Calculated properties

r²SCAN predicts that a (100)-oriented Hf3V2Ga6 surface (Pmmn, no. 59) has a surface energy of 1.88 J/m². r²SCAN gives LiNbO2 (P63/mmc, no. 194) a computed least direct gap of 1.84 eV. r²SCAN gives the (001) surface of Tm2SnTe (I41/amd) an adsorption energy of whole H2 in r2SCAN of -0.25 eV. r2SCAN+U predicts that double perovskite Sr2CrTaO6 has a density of 6.80 g/cm³ and an energy above competing phases of -61 meV/atom. r²SCAN predicts that Au2S (Pn-3m, no. 224) has an electronic permittivity by r2SCAN of 6.76. r2SCAN+rVV10 gives Y3GaO6 (Cmc21) a net moment of 0.00 μB per atom. r2SCAN+rVV10 gives GdNbO4 (C2/c) an energy of formation of -3.47 eV per atom. r²SCAN gives CuNbO3 (C2/m, no. 12) a density-of-states mass of the electrons of 8.25 mₑ, a density-of-states mass of the holes of 17.44 mₑ, an electrons' least distance to the next band, among the states near their edge of 0.42 eV, an electron mass in the lightest direction of 1.51 mₑ, an electron mass in the heaviest direction of 49.73 mₑ and a distance from the electrons' edge to the other spin's of 0.00 eV. r²SCAN gives the (0001) surface of C40 TaSi2 (P6422) (slab: large) an adsorption energy of F by r2SCAN of -2.083 eV. r²SCAN predicts that a H interstitial defect (H_i) in Y3Ni2Ga9 (Immm, no. 71) has a binding energy of one added H atom of 0.13 eV, a volume that one added H atom takes up of 4.2 Å³ and a change of the cell's net moment with one H atom added of 0.00 μB. r2SCAN+rVV10 predicts that YCoAl2 (Cmcm, no. 63) has a shear modulus of 52 GPa and a Young's modulus of 133 GPa. the study of a defect (r2SCAN, along one configuration coordinate) predicts that Pd incorporated on the Ag sublattice (Pd_Ag) in chalcopyrite AgInS2 has a defect's Huang-Rhys factor of 6.6 and a room-temperature width of the acceptor's emission band of 0.24 eV.